gaseous MgCp(vinyl), name: (cyclopentadienyl)(vinyl)magnesium / PBE0-D3(BJ)//ωB97X-D3(BJ) (remark: not checked against measurements; the ion is at best metastable) / EA_adiab: 0.04 eV / E(neutral) − E(anion) at the anion's equilibrium geometry: 0.56 eV
gaseous NiCl(NCMe), name: (acetonitrile)chloronickel / ωB97M-V//ωB97X-D3(BJ) (remark: not checked against measurements) / adiabatic electron affinity EA_ad (anion undergoes rearrangement): 1.06 eV
gaseous CoCp(C4H6), name: (butadiene)(cyclopentadienyl)cobalt / r²SCAN-D4//ωB97X-D3(BJ) (remark: not checked against measurements; the double hybrid and the other functionals disagree; a ground state's spin is unsure) / adiabatic electron affinity EA_ad (anion undergoes rearrangement): 0.06 eV
gaseous SnF4(C2H4), name: (ethylene)tetrafluorotin / PBE0-D3(BJ)//ωB97X-D3(BJ) (remark: not checked against measurements) / adiabatic electron affinity (anion is a weakly bound complex of fragments): 2.26 eV / VDE (fragmented anion, loosely held together): 3.91 eV
gaseous La(NH2)(OiPr), name: amido(isopropoxo)lanthanum / ωB97M-V//ωB97X-D3(BJ) (remark: not checked against measurements) / EA_adiab: 0.64 eV
gaseous IrCp(vtms)(CO), name: carbonyl(cyclopentadienyl)(vinyltrimethylsilane)iridium / PBE0-D3(BJ)//ωB97X-D3(BJ) (remark: not checked against measurements; the ion is at best metastable; a dipole-bound anion wouldn't show in this basis) / EA_adiab: 0.05 eV
gaseous TiCl4(CO), name: carbonyltetrachlorotitanium / ωB97M-V//ωB97X-D3(BJ) (remark: not checked against measurements; unsure, as CCSD(T) disagrees) / EA_adiab: 3.21 eV / E(neutral) − E(anion) at the anion's equilibrium geometry: 3.66 eV
gaseous W(CO)5(PH3), name: pentacarbonyl(phosphine)tungsten / r²SCAN-D4//ωB97X-D3(BJ) (remark: not checked against measurements) / adiabatic electron affinity (anion is a weakly bound complex of fragments): 0.89 eV / VDE (fragmented anion, loosely held together): 2.31 eV
gaseous WCl4(py), name: tetrachloro(pyridine)tungsten / ωB97M-V//ωB97X-D3(BJ) (remark: not checked against measurements) / EA_adiab: 2.06 eV
gaseous AuBr2, name: gold dibromide / CCSD(T)//ωB97X-D3(BJ) / EA_adiab: 4.43 eV
gaseous MoCl(NCMe), name: (acetonitrile)chloromolybdenum / CCSD(T)//ωB97X-D3(BJ) (remark: not checked against measurements; a ground state's spin is unsure; the ion may have a lower form) / adiabatic electron affinity EA_ad (anion undergoes rearrangement): 1.60 eV
gaseous SeMePh, name: methyl(phenyl)selenium / ωB97M-V//ωB97X-D3(BJ) (remark: not checked against measurements; the ion is at best metastable) / adiabatic electron affinity (anion is a weakly bound complex of fragments): -0.22 eV / VDE (fragmented anion, loosely held together): 2.29 eV
gaseous ZrCl4(NCMe), name: (acetonitrile)tetrachlorozirconium / PBE0-D3(BJ)//ωB97X-D3(BJ) (remark: not checked against measurements; the ion may have a lower form) / adiabatic electron affinity EA_ad (anion undergoes rearrangement): 1.51 eV
gaseous Fe(CO)5, name: pentacarbonyliron / r²SCAN-D4//ωB97X-D3(BJ) (remark: not checked against measurements; the double hybrid and the other functionals disagree; another form is lower in this method) / adiabatic electron affinity (anion is a weakly bound complex of fragments): 0.83 eV
gaseous Si(CH2tBu)F3, name: trifluoro(neopentyl)silane / CCSD(T)//ωB97X-D3(BJ) (remark: the ion is at best metastable; a dipole-bound anion wouldn't show in this basis) / EA_adiab: -0.94 eV
gaseous BCl2(NC4H8), name: dichloro(pyrrolidino)borane / B2GP-PLYP-D3(BJ)//ωB97X-D3(BJ) (remark: not checked against measurements; the ion is at best metastable; a dipole-bound anion wouldn't show in this basis) / EA_adiab: -0.69 eV
gaseous W(CO)3(PMe3), name: tricarbonyl(trimethylphosphine)tungsten / ωB97M-V//ωB97X-D3(BJ) (remark: not checked against measurements) / EA_adiab: 1.22 eV
gaseous Pt(CO)2(NCMe), name: (acetonitrile)dicarbonylplatinum / ωB97M-V//ωB97X-D3(BJ) (remark: not checked against measurements; the ion may have a lower form) / adiabatic electron affinity (anion is a weakly bound complex of fragments): 0.87 eV
gaseous CuBr2, name: copper dibromide / r²SCAN-D4//ωB97X-D3(BJ) (remark: the double hybrid and the other functionals disagree) / EA_adiab: 3.68 eV
gaseous Co(SMe2), name: (dimethyl sulfide)cobalt / ωB97M-V//ωB97X-D3(BJ) (remark: not checked against measurements; a ground state's spin is unsure) / adiabatic electron affinity EA_ad (anion undergoes rearrangement): 1.77 eV
gaseous Cr(CO)4(OH2), name: aquatetracarbonylchromium / r²SCAN-D4//ωB97X-D3(BJ) (remark: not checked against measurements) / EA_adiab: 1.48 eV / E(neutral) − E(anion) at the anion's equilibrium geometry: 1.96 eV
gaseous S(NEtMe)2, name: bis(ethylmethylamido)sulfur / ωB97M-V//ωB97X-D3(BJ) (remark: not checked against measurements; the ion is at best metastable) / adiabatic electron affinity (anion is a weakly bound complex of fragments): -0.42 eV / VDE (fragmented anion, loosely held together): 1.97 eV
gaseous La(iPr-fmd), name: (N,N'-diisopropylformamidinato)lanthanum / r²SCAN-D4//ωB97X-D3(BJ) (remark: not checked against measurements; a ground state's spin is unsure; this method's vertical and adiabatic electronic energies are in an impossible order, so at least one is poor) / EA_adiab: 0.71 eV
gaseous W(CO)(N2), name: carbonyl(dinitrogen)tungsten / B2GP-PLYP-D3(BJ)//ωB97X-D3(BJ) (remark: not checked against measurements; a ground state's spin is unsure; this method's vertical and adiabatic electronic energies are in an impossible order, so at least one is poor) / EA_adiab: 1.99 eV
gaseous Rh(vtms)(CO), name: carbonyl(vinyltrimethylsilane)rhodium / ωB97M-V//ωB97X-D3(BJ) (remark: not checked against measurements) / EA_adiab: 1.62 eV
gaseous AgBr, name: silver monobromide / B2GP-PLYP-D3(BJ)//ωB97X-D3(BJ) (remark: this method's mean absolute error is over its lab check's limit) / EA_adiab: 1.54 eV
gaseous HfCl4(NCMe), name: (acetonitrile)tetrachlorohafnium / r²SCAN-D4//ωB97X-D3(BJ) (remark: not checked against measurements; the ion may have a lower form) / adiabatic electron affinity EA_ad (anion undergoes rearrangement): 1.42 eV
gaseous Ru(CO)4(PH3), name: tetracarbonyl(phosphine)ruthenium / r²SCAN-D4//ωB97X-D3(BJ) (remark: not checked against measurements) / adiabatic electron affinity (anion is a weakly bound complex of fragments): 1.03 eV / VDE (fragmented anion, loosely held together): 2.56 eV
gaseous MnH2, name: manganese dihydride / CCSD(T)//ωB97X-D3(BJ) (remark: spin-contaminated) / EA_adiab: 0.28 eV
gaseous Mo(MeCp)2, name: bis(methylcyclopentadienyl)molybdenum / B2GP-PLYP-D3(BJ)//ωB97X-D3(BJ) (remark: this method's mean absolute error is over its lab check's limit) / EA_adiab: 0.70 eV
gaseous SiH2(PH3), name: dihydrido(phosphine)silicon / B2GP-PLYP-D3(BJ)//ωB97X-D3(BJ) (remark: not checked against measurements) / adiabatic electron affinity (anion is a weakly bound complex of fragments): 0.14 eV / VDE (fragmented anion, loosely held together): 1.11 eV
gaseous GaMe2(PH3), name: dimethyl(phosphine)gallium / r²SCAN-D4//ωB97X-D3(BJ) (remark: not checked against measurements) / adiabatic electron affinity (anion is a weakly bound complex of fragments): 0.65 eV / VDE (fragmented anion, loosely held together): 1.31 eV